Computed values

At the PBEsol level, NbIr2 (I41/amd) shows a volume of 15.0 Å³ per atom.